We ran GGA-PBE on pyrite-type RuS2 [Pa-3] (-4.5% uniaxial strain along [111]) and found that its lattice parameter a is 5.613 Å, its density ρ is 6.218 g cm⁻³, its mean distance to the closest neighbouring atom is 2.241 Å, its shortest Ru nearest-neighbour distance is 2.321 Å, its largest Ru–ligand distance in the first coordination shell is 2.384 Å and its ⟨ε⊥⟩ is 1.331 %. In experiments on unstrained RuS2 (laurite, Pa-3), the density is 6.26 g/cm³ (298 K, X-ray cell volume). In experiments on unstrained RuS2 (pyrite, Pa-3), a = 5.6 Å (298 K, X-ray diffraction).